First-principles data

- boron at the Σ7 (321)[-111] symmetric tilt grain boundary in body-centered cubic molybdenum, energetically preferred interstitial position, 0.93 nm² of boundary area per solute atom: r²SCAN (remark: this method missed its lab check) E_seg relative to an interstitial site in bulk Mo (negative if bound) -2.86 eV
- B at the coincidence interface of Mo(110) with N-terminated TiN(111), one solute atom per 0.98 nm², matched at 14:13 surface cells, rotated by 0.8°, TiN strained by 0.2% and -2.7%: r²SCAN (remark: not checked against measurements; an idealized interface, with no sites tried inside the TiN) energy change on moving the solute from an interstitial site in bulk Mo to the most stable segregation site -1.64 eV